Calculated properties

r2SCAN gives Sm3Si6N11 (P4bm) a formation energy of -1.53 eV per atom.
r2SCAN predicts that La2Pt4AgAs3 (P-4m2) has a states at the Fermi level per eV per atom of its element (La 5d) of 0.53, a states at the Fermi level per eV per atom of its element (La 4f) of 0.10, a states at the Fermi level per eV per atom of its element (Pt 5d) of 0.40, a states at the Fermi level per eV per atom of its element (Ag 4d) of 0.062, a states at the Fermi level per eV per atom of its element (As 4s) of 0.062 and a states at the Fermi level per eV per atom of its element (As 4p) of 0.40.
r2SCAN gives ZnGa5Al4 (I4) a colour CIELAB (L*) of 95, a colour CIELAB (a*) of 0.00, a colour CIELAB (b*) of 1 and a colour CIELAB (C*) of 1.
r²SCAN+rVV10 gives C5H12BrNO (P21/m) a formation energy of -0.28 eV per atom.
r2SCAN predicts that Ca3Mg4Au4 (Immm) has a plasma frequency of 4.00 eV, a rms Fermi velocity of 5.72 ×10⁵ m/s, a resistivity times mean free path of 19.6 ×10⁻¹⁶ Ω m², a lowest plasma frequency of 3.33 eV, a highest plasma frequency of 4.70 eV and a resistivity times mean free path along best axis of 15.1 ×10⁻¹⁶ Ω m².
HSE06 gives V3WSe8 (Cm) a theoretical band gap of 0.70 eV.
r²SCAN+rVV10 predicts that La6Sn2ON (Fm-3m) has a plasma frequency of 4.17 eV, a rms Fermi velocity of 4.84 ×10⁵ m/s and a resistivity times mean free path of 14.1 ×10⁻¹⁶ Ω m².
r2SCAN gives YZnSi (P63/mmc) a field gradient Vzz (Zn) of 3.19 ×10²¹ V/m², a field gradient's asymmetry (Zn) of 0.00, a quadrupole coupling size (Zn) of 9.41 MHz, a highest NQR line (Zn) of 2.82 MHz, a field gradient Vzz (Si) of -0.46 ×10²¹ V/m² and a field gradient's asymmetry (Si) of 0.00.
r2SCAN gives Gd3BiO3 (C2/m) a mean Bader basin volume (Gd) of 16.7 Å³, a mean Bader basin volume (Bi) of 41.6 Å³ and a mean Bader basin volume (O) of 15.2 Å³.
r2SCAN gives MgIrAs (Pnma) a quadrupole coupling size (As) of 44.0 MHz and a highest NQR line (As) of 24.8 MHz.
r2SCAN gives Ta2NbAu (Cmmm) a unscreened plasma energy of free electrons of 5.53 eV, a least unscreened plasma energy over polarisations of 4.22 eV, a lowest plasmon of 15.54 eV, a plasmonic quality −ε1/ε2 at 633 nm of 0.54, a sunlight absorbed by an opaque piece of 34 % and a daylight through a 10 nm film of 24 %.
r2SCAN gives CaPd3O6 (Cmmm) a nearest neighbours (Pd–O) of 1.98 Å and a nearest neighbours (Ca–O) of 2.31 Å.
r²SCAN+rVV10 gives BaLaPdSe3 (Cmcm) a quadrupole coupling size (La) of 10.0 MHz and a highest NQR line (La) of 2.14 MHz.
r2SCAN gives LaTaSi3 (P63/mmc) a permittivity at 633 nm (ε1) of 11 and a permittivity at 633 nm (ε2) of 21.
r2SCAN predicts that LaAgZnGa2 (I-4m2) has an interband ε2 (3 eV) of 11 and an interband ε2 (5 eV) of 9.3.
r²SCAN+rVV10 predicts that K2CaEuSb2 (P-4m2) has an energy above hull of 36 meV/atom, a cohesive energy of 2.94 eV/atom, a density of 3.58 g/cm³ and a formation energy with spin-orbit coupling of -0.932 eV/atom.
r2SCAN gives K2Al2O(PO4)2 (P-1) a mean Bader basin volume (K) of 21.1 Å³, a mean Bader basin volume (Al) of 3.5 Å³, a mean Bader basin volume (P) of 2.8 Å³ and a mean Bader basin volume (O) of 18.1 Å³.
r2SCAN gives PdPt2Sn4 (C2/m) a theoretical band gap of 0.00 eV.
r2SCAN predicts that ZrRh2 (P63/mmc) has a reflectance (450 nm) of 57 %, a reflectance (550 nm) of 60 %, a reflectance (633 nm) of 57 % and a reflectance (650 nm) of 57 %.
r2SCAN predicts that Sc5Rh4Ir (P4/mmm) (remark: metallic, and in good metals electrons carry most of the heat) has a bulk over shear modulus of 2.36, a longitudinal sound speed of 5.43 km/s, a transverse sound speed of 2.82 km/s, a mean sound speed of 3.16 km/s, a Debye temperature of 369 K and a minimum lattice thermal conductivity of 0.95 W/(m K).
r²SCAN+rVV10 gives Pd3RhSe8 (R-3m) a reflectance (450 nm) of 47 %, a reflectance (550 nm) of 51 %, a reflectance (633 nm) of 51 % and a reflectance (650 nm) of 50 %.
r2SCAN gives CaGa2SnO6 (R3) a gap slope with pressure of 35.4 meV/GPa, a theoretical gap slope with log volume of -5.72 eV, a theoretical least direct gap slope with log volume of -6.11 eV and a hydrostatic bulk modulus of 162 GPa.
r²SCAN+SOC predicts that KYGeS3 (P21/m) has a valence spin splitting of 0.00 meV, a valence spin splitting coefficient α of 0.00 eV Å, a conduction spin splitting of 0.00 meV and a conduction spin splitting coefficient α of 0.00 eV Å.
r2SCAN predicts that Ti6WZn5 (Cmmm) has a log moment slope with log volume of 11.9 and a hydrostatic bulk modulus of 130 GPa.
r2SCAN gives CaMg2Ga2 (I4/mmm) a volume of 22.5 Å³ per atom.
r2SCAN gives La2Au4InSi3 (P-4m2) an electrons per atom (filled shells, La 5d) of 2.2, a band centre from the Fermi level (filled shells, La 5d) of -2.75 eV, an electrons per atom (filled shells, La 4f) of 0.2, a band centre from the Fermi level (filled shells, La 4f) of -2.08 eV, an electrons per atom (filled shells, Au 5d) of 9.5 and a band centre from the Fermi level (filled shells, Au 5d) of -5.51 eV.
r2SCAN gives NpCoC2 (Amm2) a states at the Fermi level of 0.40 per eV per atom.
r²SCAN+U gives Cs2Co2Mo3O12 (P212121) a nearest neighbours (Mo–O) of 1.76 Å, a nearest neighbours (Co–O) of 2.07 Å and a nearest neighbours (Cs–O) of 3.12 Å.
r2SCAN gives Sc3Ir5B2 (P4/mbm) an electrons per atom (filled shells, Sc 3d) of 1.9, a band centre from the Fermi level (filled shells, Sc 3d) of -2.77 eV, an electrons per atom (filled shells, Ir 5d) of 7.9, a band centre from the Fermi level (filled shells, Ir 5d) of -3.49 eV, an electrons per atom (filled shells, B 2p) of 2.6 and a band centre from the Fermi level (filled shells, B 2p) of -5.32 eV.
r²SCAN+U predicts that MnSn2O6 (P42/mnm) has a volume of 11.1 Å³ per atom.
r²SCAN+rVV10 gives La4GePSe2 (P2/m) a states at the Fermi level per eV per atom of its element (La 5d) of 0.40, a states at the Fermi level per eV per atom of its element (La 4f) of 0.058, a states at the Fermi level per eV per atom of its element (Ge 4s) of 0.001, a states at the Fermi level per eV per atom of its element (Ge 4p) of 0.13, a states at the Fermi level per eV per atom of its element (P 3p) of 0.048 and a states at the Fermi level per eV per atom of its element (Se 4p) of 0.047.
r²SCAN+rVV10 gives C8H15N5O8 (P-1) a hole mass (at 7° from a) of 16 m_e and a hole mass (at 6° from the normal to the ab plane) of 49 m_e.